DFT results

compound; symmetry; method; remark; highest optical phonon frequency at Γ [cm-1]
NbMo2; No. 164; PET-MAD-S 1.6 (machine-learned potential); without LO-TO splitting; 236
CoPtNi; No. 10; EAM (force field); without LO-TO splitting; 279